First-principles data

With HISS, we obtain for Ta_i in GaN (net spin 1 μB at charge +4 and 0 μB at charge +3, in a metastable form at charge +3) (remark: the same atoms are lower as another defect; an unsure charge correction; such values missed their lab check) a reorganization energy in charge state +4, from the optimized geometry of charge state +3 of 1.77 eV, a Huang–Rhys factor in charge state +4, starting from the geometry of charge state +3 of 73, an effective phonon energy ħΩ in charge state +4, along the +4/+3 configuration coordinate of 23 meV, a reorganization energy in charge state +3, from the optimized geometry of charge state +4 of 0.99 eV, a Huang–Rhys factor in charge state +3, starting from the geometry of charge state +4 of 52 and an effective phonon energy ħΩ in charge state +3, along the +4/+3 configuration coordinate of 17 meV.
With RPBE, we obtain for diffusion of the pair of substitutional Cl and a vacancy on Ni sites along the Σ5 (310)[001] symmetric tilt grain boundary in CsCl-type NiAl (remark: not checked against measurements) a point-defect segregation energy from bulk NiAl (negative if exothermic) of -1.95 eV.
Calculations on an O atom (bonded to 4 In; 3.44 Å from the defect) at an O vacancy (charge 0; the missing O was bonded to 3 In and 1 Ga; nearest metals In at 1.8 Å, In at 2.0 Å, Ga at 2.1 Å, In at 2.7 Å and Ga at 3.7 Å) in a-In-Ga-O (cation ratio In:Ga = 3:1) with HSE06 on r2SCAN geometries (remark: such values missed their lab check; a learned potential made the glass; it may ionize in a larger cell) yield a ¹⁷O quadrupolar coupling constant C_Q of -3.58 MHz.
Calculations on an O atom (neighbours Zn at 1.92 Å (which has 4 O), Ga at 1.94 Å (4 O), In at 2.24 Å (4 O), In at 2.28 Å (5 O); 3.47 Å from the defect) at an O vacancy holding one H (charge 0; as H on metal; the missing O was bonded to 2 In and 1 Ga; nearest metals In at 2.1 Å, Ga at 2.2 Å, In at 2.4 Å, Zn at 3.8 Å and In at 3.9 Å) in amorphous In-Ga-Zn-O (In:Ga:Zn = 10:1:1) with DFT-r2SCAN (remark: not checked against measurements; a learned potential made the glass; it may ionize in a larger cell; this form is never the stable one in HSE06) yield a ¹⁷O a_iso of -68.8 MHz, a principal ¹⁷O hyperfine coupling constant of smallest magnitude of -56.4 MHz, a ¹⁷O hyperfine principal value (intermediate in magnitude) of -56.6 MHz and a ¹⁷O hyperfine coupling A_zz (largest-magnitude principal value) of -93.4 MHz.
With LAK on r2SCAN geometries, we obtain for an O atom (bonded to 3 Ga at 1.87 to 1.92 Å) in amorphous In-Ga oxide (In:Ga = 1:5) (defect-free, quenched sample 6) (remark: such values missed their lab check; a learned potential made the glass) a ¹⁷O quadrupolar coupling constant C_Q of 4.60 MHz.
With binary-encounter-Bethe (BEB) theory on G0W0 levels//ωB97X-D3(BJ), we obtain for gaseous HfF(OH)2 (name: fluorodihydroxohafnium) (remark: not checked against measurements) an electron-impact TICS at 8 eV of 0.195 Å², an electron-impact TICS at 10 eV of 0.572 Å², an electron-impact TICS at 12 eV of 0.881 Å², an electron-impact TICS at 15 eV of 1.86 Å², an electron-impact TICS at 20 eV of 3.84 Å² and an electron-impact TICS at 30 eV of 6.57 Å².
With transition-state theory on rev-vdW-DF2//r2SCAN+rVV10, we obtain for the etch step (*Ge)SiCl3 + HCl(g) → *GeH + SiCl4(g) (HCl breaking the last Si-Ge back bond) on Ge(111), with one H on each top Ge atom (1.25 nm² cell) (remark: r2SCAN+rVV10 missed its lab check on barriers) a common logarithm of the rate in s⁻¹ per empty site for crossing the barrier from the gas at 1 Torr and 25 °C of -23.7, a common logarithm of the rate in s⁻¹ per empty site for crossing the barrier from the gas at 1 Torr and 250 °C of -12.4, a common logarithm of the rate in s⁻¹ per empty site for crossing the barrier from the gas at 1 Torr and 600 °C of -6.2, a log10 of the forward rate constant (s⁻¹) at 25 °C, starting from the adsorbed reactant of -18.2 and a log10 of the forward rate constant (s⁻¹) at 250 °C, starting from the adsorbed reactant of -5.9.
With r2SCAN on r2SCAN+rVV10 geometries, we obtain for the adsorbed product of the step O-H* + SiMe3(NMe2) → O-SiMe3* + HNMe2 on (0001) face of alpha-phase Al2O3, hydroxylated to 5.1 terminally bound and 5.1 bridge-bonded OH per nm² (coverage 0.73 per nm²) (remark: the product may have lower forms) an adsorption-induced vacuum level shift ΔE_vac (relative to the surface without adsorbate) of -0.12 eV.